[rev-vdW-DF2] CH3CHC adsorbate on Ni(111): q_ads (Bader) = -0.37 e, work function shift on adsorption at 1 adsorbate per 0.85 nm² = -0.59 eV, wavenumber of the stiffest harmonic adsorbate mode = 3005 cm^-1
[CCSD(T)//ωB97X-D3(BJ)] the gas-phase dissociative ionization e⁻ + TaOCl3 → TaCl3 + O⁺ + 2 e⁻ (remark: not checked against measurements; a ground state's spin is unsure): thermodynamic threshold energy at 0 K = 21.67 eV
[GGA-PBEsol] layered hexagonal GaN alloyed with Gd (8.33% of the cation sublattice), flat layers imposed, clamped to the wurtzite phase's (0001) plane at -1% biaxial strain, one quasi-random Ga44Gd4N48 cell (remark: not checked against measurements): unit-cell edge length a = 3.207 angstrom, lattice parameter c = 5.347 angstrom
[RPBE on r2SCAN+rVV10 geometries] single In atom on freestanding pristine monolayer 1T-HfS2 (remark: the same calculation in r2SCAN+rVV10 missed its lab check; may not be converged): energy at the penetration transition state, referenced to the free atom = 3.65 eV
[HSE] C (Fd-3m), N on C's site, with the pure elements as reservoirs (remark: not checked against measurements): formation energy for E_F in the middle of the band gap = 3.20 eV, lowest-formation-energy charge state at midgap = 1 e, formation energy E_f of the defect with charge +1 for a Fermi level at the top of the valence band = 0.55 eV, formation energy E_f of the defect with charge 0 for a Fermi level at the top of the valence band = 4.00 eV, formation energy E_f of the defect with charge -1 for a Fermi level at the top of the valence band = 8.54 eV
[ωB97M-V/SMD//B3LYP-D4 with no outer waters] aqueous [MoO(O2)2(OH)]⁻, roughly pentagonal pyramidal, singlet, ligand bound by 4 O; ligand, in any protonation state: peroxide: partial charge on Mo from IAO population analysis = 1.87 e, average charge of one O2 ligand from intrinsic atomic orbital analysis = -0.90 e, partial charge of the oxo oxygen in the intrinsic atomic orbital basis = -0.59 e, hydroxide ligand IAO charge = -0.47 e, IAO charge on the most positive H = 0.401 e
[PBEsol + Boltzmann transport with a constant mean free path] LuAu2In (Fm-3m), r2SCAN structure (remark: not checked against measurements): three-axis-averaged transverse orbital Δρ/ρ(0) at Bℓ = 100 T nm (ℓ the mean free path) = 2.0 %, three-axis-averaged transverse orbital Δρ/ρ(0) at Bℓ = 1000 T nm (ℓ the mean free path) = 47 %, longitudinal orbital MR (three-axis average, field × mean free path = 100 T nm) = 1.4 %, longitudinal orbital MR (three-axis average, field × mean free path = 1000 T nm) = 21 %
[DLPNO-CCSD(T)/CBS//B3LYP-D4 plus ωB97M-V/SMD solvation with no outer waters] the aqueous equilibrium [VF5(H2O)] + F⁻ ⇌ [VF6]⁻ + H2O (remark: the same calculation in ωB97M-V/SMD missed its lab check; the method's mean absolute error on like measurements is 9.5 log units; a large T1 diagnostic): log K for binding at 25 °C = 23.9